* AuCl [Cmcm]: HSE06 hybrid DFT calculated energy gap 3.49 eV
* YSc5Ga3 [P6_322]: DFT (PBE) formation enthalpy -0.46 eV per atom
* Cs3SnF5 [Cm]: HSE06 hybrid DFT calculated min. direct gap 5.22 eV
* Ni3Mn5O12 [R3]: r2SCAN+U V/N 9.7 Å^3/atom
* Rb2Ca9Se9 [P4/nmm]: r2SCAN meta-GGA net spin moment 0.00 μB/atom
* Rb3Pt4In3 [Cmmm]: r2SCAN meta-GGA V/N 28.4 Å^3/atom
* FeCl3 [C2/c]: r2SCAN+U+rVV10 net spin moment 0.00 μB/atom
* ordered LuTa0.25Nb0.75O4 [P2]: r2SCAN+rVV10 formation enthalpy -3.51 eV per atom
* PuPtAs [P6_3/mmc]: r2SCAN meta-GGA calculated energy gap 0.00 eV
* Th2Pa2U [C2/m]: DFT (PBE) formation enthalpy 0.19 eV per atom
* Rb3AcBr6 [P2_1/c]: HSE06 hybrid DFT calculated energy gap 5.70 eV
* Na2LiPS4 [P-42m]: HSE06 hybrid DFT formation enthalpy -1.01 eV per atom
* Rb4Ra2SnAs4 [Cc]: HSE06 hybrid DFT calculated energy gap 1.01 eV
* BaFe4O7 [P312]: r2SCAN+U fit to orders, Monte Carlo T_N (fit to magnetic configurations) 772 K; vs lab value: BaFe4O7 (phase not stated): Néel temperature 945 K (Mossbauer spectroscopy)
* CaHgO2 [R-3m]: DD-r2SCANH with spin-orbit coupling calculated energy gap 4.77 eV
* CuGaI4 [I-4]: r2SCAN+rVV10 ρ_calc 5.04 g/cm³, energy relative to the most stable decomposition products -27 meV per atom, cohesion energy 2.62 eV per atom